Calculated properties

Formula	Space group	Functional	Electric field gradient Vzz at Ag [×10²¹ V/m²]	η of the EFG at Ag
orthorhombic Cs4AgAu3	Pmm2, orthorhombic	r2SCAN meta-GGA	8.88	0.75